{"compound": "nickel silicide Ni₃Si", "space_group": "Pm-3m, No. 221", "system": "vacancy-mediated migration of platinum, substitutional on the Ni site, paired with V_Ni", "method": "RPBE on r2SCAN geometries", "remark": "not checked against measurements; an upper bound; activation energies built on it missed their lab check", "migration energy for three-dimensional diffusion [eV]": 1.09, "energy of the highest solute–vacancy exchange transition state above the lowest-energy solute–vacancy pair [eV]": 0.89}
{"compound": "interstitial diffusion of H along the (10-11) twin boundary of WC-type TaN", "method": "DFT (PBEsol)", "remark": "not checked against measurements", "migration activation energy Ea,m parallel to [1-210] [eV]": 2.42, "migration activation energy Ea,m parallel to [10-1-2] [eV]": 3.20, "lowest activation energy for migration along the boundary minus that in the bulk [eV]": 0.75, "migration barrier in the easiest direction minus the bulk's, plus the segregation energy [eV]": -0.43}
{"compound": "diffusion of the pair of substitutional As and a vacancy on Si sites along the coincidence interface of tetragonal MoSi2(110) with Si-terminated 3C-SiC(111)", "system": "matched at 4:9 surface cells, rotated by 0.1°, SiC strained by -2% and -2.3%", "method": "RPBE", "remark": "the same calculation in r2SCAN missed its lab check; an idealized interface", "migration activation energy Ea,m parallel to [-111] [eV]": 1.54, "migration energy in the plane, orthogonal to [-111] [eV]": 1.54, "lowest activation energy for migration along the boundary minus that in the bulk [eV]": 0.71, "migration barrier in the easiest direction minus the bulk's, plus the segregation energy [eV]": -0.15}
{"compound": "Ni-Al compound NiAl", "space_group": "Pm-3m, No. 221", "system": "vacancy-mediated migration of osmium, initial configuration Os on Al site plus V(Al), ground-state pair has Os shifted to the Ni site", "method": "optB86b-vdW on r2SCAN geometries", "remark": "not checked against measurements; a lower, disordered structure isn't counted; an upper bound; activation energies built on it missed their lab check", "migration energy for three-dimensional diffusion [eV]": 1.94, "energy of the highest solute–vacancy exchange transition state above the lowest-energy solute–vacancy pair [eV]": 1.25}
{"compound": "Ti2AlC", "space_group": "P63/mmc", "system": "Mg migration by the vacancy mechanism, on Al's site, paired with a vacancy of Al", "method": "optB86b-vdW on r2SCAN geometries", "remark": "not checked against measurements; activation energies built on it missed their lab check", "migration barrier within the (001) plane [eV]": 0.80, "energy of the highest solute–vacancy exchange transition state above the lowest-energy solute–vacancy pair [eV]": 0.74}
{"compound": "hafnium nitride HfN", "space_group": "Fm-3m, No. 225", "system": "vacancy-mediated migration of tin, substitutional on the Hf site, paired with V_Hf", "method": "r2SCAN meta-GGA", "remark": "not checked against measurements; activation energies built on it missed their lab check", "migration energy for three-dimensional diffusion [eV]": 3.82, "energy of the highest solute–vacancy exchange transition state above the lowest-energy solute–vacancy pair [eV]": 1.23}
{"compound": "molybdenum phosphide MoP", "space_group": "P-6m2, No. 187", "system": "interstitial nickel (Niᵢ) diffusion", "method": "optB86b-vdW on r2SCAN geometries", "remark": "not checked against measurements", "energy barrier for migration parallel to [001] [eV]": 1.94, "upper bound on the migration barrier for three-dimensional diffusion [eV]": 3.29, "formation energy of the highest transition state for Ni migration, referenced to bulk Ni [eV]": 4.03}
{"compound": "titanium aluminum nitride Ti₂AlN", "space_group": "P6₃/mmc, No. 194", "system": "vacancy-mediated migration of niobium, substitutional on the Al site, paired with V_Al", "method": "r2SCAN meta-GGA", "remark": "not checked against measurements; activation energies built on it missed their lab check", "migration barrier within the (001) plane [eV]": 0.97, "energy of the highest solute–vacancy exchange transition state above the lowest-energy solute–vacancy pair [eV]": 0.88}